DFT results

Au2Pb3 (space group P63/mmc, no. 194) / mBEEF / volume per atom: 26.4 Å3/atom
MnCrB8 (space group P2/m, no. 10) / PBEsol / lowest zone-center optical phonon frequency (negative if imaginary): 256.6 1/cm
MgVO3 (space group Cmcm) / r²SCAN / me*: 2.34 m0
ordered Mg0.25Cd0.75O (space group Cmmm, no. 65), Imma configuration / r2SCAN0 / calculated energy band gap: 2.41 eV